Computed values

Calculations on Bi$_{4}$InLa$_{2}$ in #115 with r2SCAN+rVV10 yield a ratio of the second-greatest to the greatest of the three principal plasma energies of 1, a share of sunlight that a flat surface absorbs of 46 %, a transmittance of daylight through a film 200 nm thick of 0.00 %, a plasmonic quality −ε1/ε2 at 555 nm of 0.00, a reflectance at 555 nm of 52 % and a contrast of the reflectance between polarisations at 555 nm of 6 points. Calculations on Fe$_{3}$ScSi$_{2}$ (11-20) in #191 with r2SCAN yield a surface energy of 2.2 J/m2. With r2SCAN, harmonic, we obtain for dmitryivanovite (Al$_{2}$CaO$_{4}$) a lowest optical phonon at Γ (negative if imaginary) by r2SCAN of 75 cm⁻¹, a highest phonon at Γ without the LO shift by r2SCAN of 893 cm⁻¹, a lowest phonon among the waves that double the cell (negative if imaginary) by r2SCAN of 56 cm⁻¹, a most imaginary phonon (negative, or 0 if there is none) by r2SCAN of 0 cm⁻¹, a top of the phonon spectrum by r2SCAN of 934 cm⁻¹ and a mean phonon frequency by r2SCAN of 440 cm⁻¹. With r2SCAN, we obtain for Ta4SnC2 in Cmcm a bulk modulus of 229 GPa.